Simulation summary

With HSE, we obtain for ordered In0.5Ga0.5N [R3m] a formation energy per atom of -0.15 eV/atom.